Calculations on the Co1 Ni1 Si2 (0 0 1) surface (P2₁) (thickness t = 4.4 Å) with r²SCAN yield a surface energy of 1.44 J/m².
With HSE, we obtain for Re incorporated on the Mo sublattice in Mo1 Si4 Ti3 (Pmmm) (sublattice concentration 1/4) a density of states within about 0.4 eV of the Fermi level of 0.402 states/eV per atom.
With GGA-PBEsol, we obtain for the (110) surface of Ta3NbC (C2/m) (12.5 Å film) a surface energy of 3.37 J/m².
With r²SCAN, we obtain for the neutral Nb vacancy in In1 Nb2 (I4/mmm) (27-atom supercell) a largest shift of a host atom of 0.127 Å.
Calculations on Hf incorporated on the Zr sublattice in Al2 Cu1 Ir2 Ni1 Zr2 (P4̄m2) (dopant: Hf, 12.5%) with HSE (remark: doubtful: the cells may differ in a second way, such as a distortion that only some of them made, so their differences needn't come from the stated change) yield a density of states within about 0.4 eV of the Fermi level of 0.469 states/eV per atom.
With GGA-PBEsol, we obtain for Be1 S2 Zn1 (I4̄2d) a hole mass (harmonic mean over directions) of 0.593 m_e, a shear modulus (Hill average) of 47.54 GPa, a Young's modulus (Hill average) of 120.8 GPa, an elastic constant C11 of 132.3 GPa and an elastic constant C12 of 67.59 GPa.
Calculations on Fe3GaAl (R-3m) with GGA-PBEsol yield a density of states within about 0.2 eV of the Fermi level of 0.720 states/eV per atom, a spin polarisation near the Fermi level of -33.61 % and a largest spin moment on one atom of 1.856 μB.
Calculations on As6 Mo3 Nb1 (Cm) with r²SCAN yield a lattice constant a of 13.32 Å, a lattice constant b of 3.332 Å and a lattice constant c of 9.666 Å.
With r²SCAN, we obtain for Ni incorporated on the Zn sublattice in stannite Cu₂ZnSiTe₄ (sublattice concentration 1/4) (remark: doubtful: the moment doesn't fit the electron count, so bands are partly filled on this k-mesh) a net spin moment of the cell of 1.333 μB and a largest spin moment on one atom of 0.866 μB.
With MS-B86bl, we obtain for a sheet of InAt3 (C2/m) (1 layer) an ionization potential of 5.78 eV.
With GGA-PBEsol, we obtain for As substituting for Se (site 1 of 5) in a sheet of Ga8Te3Se5 (10% As) a net spin moment of the cell of 1 μB and a largest spin moment on one atom of 0.189 μB.
With GGA-PBEsol, we obtain for Cl1 I3 Na2 Sn1 (Amm2) (remark: doubtful) a static permittivity of 16.6.